Computed values

Calculations on RuO4 adsorbate on the clean (111) surface of copper (undissociated, 1.14 molecules/nm²) with vdW-DF2 yield a shortest bond from adsorbate Ru to surface Cu of 2.78 Å.